DFT results

Task: estimate the r²SCAN result for V₂CrCo (P4/mmm).
Answer: L* 81, colour parameter a* -2, CIE b* -2 and chroma in the CIE L*a*b* colour space 3

Task: estimate the r²SCAN result for Ca₂AgAu₃Sn₄ (P-4m2).
Answer: L* 73, colour parameter a* 0.00, CIE b* -4 and chroma in the CIE L*a*b* colour space 4

Task: estimate the r²SCAN result for Ti₅Ir₆In (Cmmm).
Answer: L* 79, colour parameter a* -1, CIE b* -1 and chroma in the CIE L*a*b* colour space 2

Q: What does r²SCAN+rVV10 give for Cs₂InSbI₆ (R-3)?
A: The L* is 62, the colour parameter a* is 23, the CIE b* is 18 and the chroma in the CIE L*a*b* colour space is 29.

Task: estimate the r²SCAN result for BaMg₂Ag₄Al (R-3m).
Answer: L* 81, colour parameter a* 0.00, CIE b* -9 and chroma in the CIE L*a*b* colour space 9

Q: What does r²SCAN give for La₂RhSi (Amm2)?
A: The L* is 78, the colour parameter a* is -1, the CIE b* is 4 and the chroma in the CIE L*a*b* colour space is 4.

Q: What does r²SCAN give for Ca₃Rh₂P₃ (Cmcm)?
A: The L* is 67, the colour parameter a* is 4, the CIE b* is 3 and the chroma in the CIE L*a*b* colour space is 5.

Q: What does r²SCAN give for VCrNiIr (Pmmm)?
A: The L* is 85, the colour parameter a* is 0.00, the CIE b* is -1 and the chroma in the CIE L*a*b* colour space is 1.

Q: What does r²SCAN give for Y2CuSi (Amm2)?
A: The L* is 74, the colour parameter a* is -2, the CIE b* is 10 and the chroma in the CIE L*a*b* colour space is 10.

Q: What does r²SCAN give for DyPt₂Si (Pnma)?
A: The L* is 77, the colour parameter a* is -2, the CIE b* is 3 and the chroma in the CIE L*a*b* colour space is 3.

Task: estimate the r²SCAN result for Ca₄RhPd₂ (R-3m).
Answer: L* 84, colour parameter a* -4, CIE b* 9 and chroma in the CIE L*a*b* colour space 10

Q: What does r²SCAN give for Pd₅ZnAl₄ (P4/mmm)?
A: The L* is 83, the colour parameter a* is 7, the CIE b* is 47 and the chroma in the CIE L*a*b* colour space is 48.